- MgZr2Al (space group P4/mmm, #123): r2SCAN meta-GGA (remark: without LO-TO splitting) highest phonon wavenumber at q = 0 (without LO–TO splitting) 316 cm⁻¹
- In5PAs4 (space group I-4m2, #119), (001) biaxial strain, ε = +1.2%: SevenNet-l3i5+D3(BJ) (machine-learned potential) (remark: without LO-TO splitting) highest phonon wavenumber at q = 0 (without LO–TO splitting) 316 cm⁻¹
- NaGaAs (space group C2/m, #12), (001) biaxial strain, ε = -2%: r2SCAN meta-GGA (remark: without LO-TO splitting) highest phonon wavenumber at q = 0 (without LO–TO splitting) 275 cm⁻¹
- Sr2SeI2 (space group P-3m1, #164), lattice fixed to that of Sr2TeI2: DFT-LDA (remark: without LO-TO splitting) highest phonon wavenumber at q = 0 (without LO–TO splitting) 155 cm⁻¹
- TaAu2Cu (space group P4mm, #99): DFT (PBEsol) (remark: without LO-TO splitting) highest phonon wavenumber at q = 0 (without LO–TO splitting) 219 cm⁻¹
- Cs2SeF2Cl4 (space group I4/mmm, #139), [110] axis strained by +2.25%, remaining dimensions unchanged: DFT (PBEsol) (remark: without LO-TO splitting) highest phonon wavenumber at q = 0 (without LO–TO splitting) 450 cm⁻¹
- MgHg2ZnS4 (space group P3m1, #156): PET-OMAD-S (machine-learned potential) (remark: without LO-TO splitting) highest phonon wavenumber at q = 0 (without LO–TO splitting) 360 cm⁻¹
- Ni8B3C (space group P422): SevenNet-l3i5 (machine-learned potential) (remark: without LO-TO splitting) highest phonon wavenumber at q = 0 (without LO–TO splitting) 538 cm⁻¹